Calculated properties

When the Ir(001)/P4mm-PbZr0.5Ti0.5O3(001)/Ir(001) junction in short circuit (16 cation planes thick, ending in (Zr,Ti)O2 below and PbO above, ordered alloy, fcc Ir strained to fit the film, abrupt single-domain model, polarized away from the top interface, planes counted from the interface that the polarization points away from) is calculated with r2SCAN+rVV10 (remark: not checked against measurements), the mean cation Bader charge q_Bader in cation plane 13 is 1.40 e, the mean cation Bader charge q_Bader in cation plane 14 is 2.46 e, the mean cation Bader charge q_Bader in cation plane 15 is 1.40 e and the mean cation Bader charge q_Bader in cation plane 16 is 2.19 e.

When a shorted capacitor of tetragonal (P4mm) PbZr0.5Ti0.5O3 (001) between TiN(001) electrodes (17 cation planes thick, ending in PbO, ordered alloy, rock-salt TiN strained to fit the film, abrupt single-domain model, planes counted from the interface that the polarization points away from) is calculated with r2SCAN+rVV10 (remark: not checked against measurements; the electrode is strained by up to 5.5%), the mean cation Bader charge q_Bader in cation plane 13 is 1.40 e, the mean cation Bader charge q_Bader in cation plane 14 is 2.45 e, the mean cation Bader charge q_Bader in cation plane 15 is 1.39 e, the mean cation Bader charge q_Bader in cation plane 16 is 2.45 e and the mean cation Bader charge q_Bader in cation plane 17 is 0.77 e.

When FE KNbO3 (tetragonal, P4mm, (001) orientation) between the Rh-terminated faces of two RhAl(001) electrodes shorted together (16 cation planes thick, ending in NbO2 below and KO above, CsCl-type RhAl strained to fit the film, abrupt single-domain model, polarized toward the top interface, reached by spontaneous reversal from the opposite polarity, planes counted from the interface that the polarization points away from) is calculated with r2SCAN+rVV10 (remark: not checked against measurements; the electrode is strained by up to 5.6%), the mean cation Bader charge q_Bader in cation plane 13 is 2.85 e, the mean cation Bader charge q_Bader in cation plane 14 is 0.83 e, the mean cation Bader charge q_Bader in cation plane 15 is 2.80 e and the mean cation Bader charge q_Bader in cation plane 16 is 0.78 e.